First-principles data

crystal, symmetry, case, method, remark, result
2H-TaS2, P63/mmc, +1.2% uniaxial strain along [1-100], optB88-vdW, -, "density of states N(E) averaged over approximately EF ± 0.2 eV 0.825 states/eV per atom; energy difference ΔE with respect to the unstrained lattice 1.626 meV per atom; uniaxial stress (+ tensile, − compressive) 2.105 GPa"
NbIr, "P4/mmm, #123", under uniaxial strain of +2% in the [001] direction, SCAN, -, density of states N(E) averaged over approximately EF ± 0.2 eV 0.807 states/eV per atom; ⟨vF⟩ 6.358 10⁵ m/s
HfPdNiGa, F-43m, -, optB88-vdW, -, density of states N(E) averaged over approximately EF ± 0.2 eV 0.651 states/eV per atom; ⟨vF⟩ 4.024 10⁵ m/s
1T-titanium ditelluride, -, "(112̄0) biaxial strain, ε = -1%", LDA, -, density of states N(E) averaged over approximately EF ± 0.2 eV 0.508 states/eV per atom; ⟨vF⟩ 4.071 10⁵ m/s
Pd2Cu3In3, P-62m, -, PBEsol, -, density of states N(E) averaged over approximately EF ± 0.2 eV 0.212 states/eV per atom
TaSe2, R-3m, -, rSCAN, -, density of states N(E) averaged over approximately EF ± 0.2 eV 0.533 states/eV per atom; ⟨vF⟩ 5.036 10⁵ m/s
PtLi7, Fm-3m, "+3% biaxial strain in the (001) plane, other dimensions held", PBEsol, "doubtful: the k-mesh, or the interpolation on it, may be too coarse", density of states N(E) averaged over approximately EF ± 0.2 eV 0.370 states/eV per atom
Mg₂LaSi₂, "P4/mmm, #123", -, AM05, -, density of states N(E) averaged over approximately EF ± 0.2 eV 0.339 states/eV per atom
U₃Si₂B₂, "I4/mmm, #139", -, PBEsol+SOC, -, density of states N(E) averaged over approximately EF ± 0.2 eV 1.861 states/eV per atom; largest single-site spin moment (m_max) 0.469 Bohr magnetons; highest atom-resolved orbital moment mL in absolute value 0.131 Bohr magnetons
Pd₂Fe₃Co₂, "Cm, #8", in the unit cell of Mn₂Fe₃Co₂, PBEsol, -, density of states N(E) averaged over approximately EF ± 0.2 eV 1.131 states/eV per atom; spin polarisation in the vicinity of the Fermi level -22.87 %; largest single-site spin moment (m_max) 2.486 Bohr magnetons
USiS, "P4/nmm, #129", "(001) biaxial strain, ε = +2.4%", r2SCAN, -, density of states N(E) averaged over approximately EF ± 0.2 eV 0.970 states/eV per atom; spin polarisation in the vicinity of the Fermi level 81.85 %; largest single-site spin moment (m_max) 2.232 Bohr magnetons
SrMg₂Hg₆, "Immm, #71", "(001) biaxial strain, ε = +3.6%", HSE06, -, density of states N(E) averaged over approximately EF ± 0.2 eV 0.305 states/eV per atom; mean in-plane normal stress in the tension-positive convention 1.718 GPa
Sc3Au2Al4, C2/m, -, r2SCAN, -, density of states N(E) averaged over approximately EF ± 0.2 eV 0.563 states/eV per atom
GeSn6C, R3m, -, r2SCAN, -, density of states N(E) averaged over approximately EF ± 0.2 eV 0.286 states/eV per atom
Pd₄CuIn₅, "P3m1, #156", -, LAK, -, density of states N(E) averaged over approximately EF ± 0.2 eV 0.402 states/eV per atom
Cd₂SnS₂Te, "I4/mmm, #139", in the unit cell of Pb₂SnS₂Te, PBEsol, -, density of states N(E) averaged over approximately EF ± 0.2 eV 0.204 states/eV per atom
AgCo₄, "I4/m, #87", -, PBEsol, doubtful, density of states N(E) averaged over approximately EF ± 0.2 eV 0.966 states/eV per atom; spin polarisation in the vicinity of the Fermi level -68.04 %
Ti₂V₂C₃, "C2/m, #12", -, r2SCAN, -, density of states N(E) averaged over approximately EF ± 0.2 eV 0.390 states/eV per atom
PtTi₄Al₅, "P4/m, #83", "uniaxial strain ∥ [001]: +2.4%, transverse dimensions constant", r2SCAN, -, "density of states N(E) averaged over approximately EF ± 0.2 eV 0.549 states/eV per atom; energy difference ΔE with respect to the unstrained lattice 4.235 meV per atom; uniaxial stress (+ tensile, − compressive) 3.859 GPa"
InSH, "P6̄m2, #187", in the unit cell of ScSH, r2SCAN, -, density of states N(E) averaged over approximately EF ± 0.2 eV 0.251 states/eV per atom; ⟨vF⟩ 5.299 10⁵ m/s; modulus of rigidity (Hill average) 20.23 GPa; Hill Young's modulus EH 58.37 GPa; elastic constant C11 198.0 GPa; elastic constant C12 172.6 GPa
gallium selenide (GaSe), "P6₃/mmc, #194", -, HSE06, -, density of states N(E) averaged over approximately EF ± 0.2 eV 0.270 states/eV per atom; ⟨vF⟩ 7.157 10⁵ m/s
CrGeO₃, "Pmma, #51", spin-unpolarized, rVV10, -, density of states N(E) averaged over approximately EF ± 0.2 eV 0.539 states/eV per atom; total energy with respect to the ferromagnetically initialized calculation 63.50 meV per Cr atom
Sc₂OS₂, "P4/nmm, #129", "+3.6% biaxial strain in (001), no Poisson relaxation", PBEsol, -, density of states N(E) averaged over approximately EF ± 0.2 eV 0.174 states/eV per atom; energy difference ΔE with respect to the unstrained lattice 31.22 meV per atom; mean in-plane normal stress in the tension-positive convention 7.634 GPa
CaRhBr6, R-3, -, LDA, -, density of states N(E) averaged over approximately EF ± 0.2 eV 0.774 states/eV per atom